## ordered NiSe0.5S1.5 (space group P-3m1, no. 164)
rVV10 results
volume per atom: 17 Å^3/atom

## Cu2CdGeSTe3 (space group Cm, no. 8)
PBEsol results
theoretical band gap: 0.0 eV

## V8Mo4Cr (space group C2/m), (110) surface, 7.6 Å film
HSE06 results
remark: doubtful: it includes the strain energy of another functional's geometry
surface formation energy: 3.2 J m⁻²

## ordered InP0.6Sb0.4 (space group C2, no. 5), Va_In (q = 0) (site 3 of 3), 40-atom cell, from the pure elements
HSE06 results
remark: doubtful: it includes the strain energy of another functional's geometry
ΔEf: 4.3 eV

## Y-Ir-Ag-In compound Y3Ir2AgIn3 (space group P31m, no. 157), Zn_Ir, 1 in 6
PBEsol results
density of states within about 0.4 eV of the Fermi energy: 0.570 states/eV per atom

## alpha-CuI2O6, N_O (site 3 of 6), 1 in 24
r2SCAN+rVV10 results
remark: doubtful: it includes the strain energy of another functional's geometry
ΔE_sub: 4.1 eV

## Sr2Bi2O2Te3 (space group C2/m)
HSE06 results
remark: doubtful
effective mass of electrons: 0.32 m_0

## Hf2CSi (space group P63/mmc, no. 194), (11-20) surface plane, 4.9 Å film
LDA results
remark: doubtful: it includes the strain energy of another functional's geometry
surface formation energy: 2.7 J m⁻²